Calculated properties

When a surface N atom (bonded to H and 3 Ti, and to Mg of the adsorbate; 0.1 Å above the adsorbate-free surface's top heavy atom; one of 2 alike) beside the adsorbed product of the step N-H* + MgCp2 → N-Mg(C5H5)* + CpH on TiN(111), with a full layer of NH in the places of the next N (coverage 1.08 per nm²) is calculated with r2SCAN on r2SCAN+rVV10 geometries (remark: an idealized termination; the product may have lower forms), the atoms-in-molecules (AIM) charge on N in the ground state is -1.62 e and the Bader charge on N in the core-hole state, including the charge of the hole is -1.44 e.